Calculated properties

* Au$_{6}$PdZn in I4/mmm, at the lattice parameters of CdPdAu$_{6}$: SCAN (remark: doubtful) density of electronic states g(E) within roughly 0.2 eV on either side of the Fermi level 0.320 states/eV per atom
* Cu3Au-type SnNi$_{3}$, +3% isotropic strain within the (001) plane: vdW-DF-cx density of electronic states g(E) within roughly 0.2 eV on either side of the Fermi level 0.658 states/eV per atom, avg. Fermi velocity v$_{F}$ 1.605 10⁵ m/s, strain energy E$_{s}$ 15.45 meV/atom, average in-plane stress (tensile positive) 6.299 GPa
* AlAuPd$_{2}$ in P4/mmm: LDA density of electronic states g(E) within roughly 0.2 eV on either side of the Fermi level 0.322 states/eV per atom, avg. Fermi velocity v$_{F}$ 8.142 10⁵ m/s
* Ti$_{2}$Nb$_{2}$CN$_{3}$ in Pm, at the lattice parameters of Nb$_{2}$W$_{2}$CN$_{3}$: PBEsol density of electronic states g(E) within roughly 0.2 eV on either side of the Fermi level 0.642 states/eV per atom, spin polarization around the Fermi energy 8.89 %, largest atomic spin magnetic moment 0.211 μB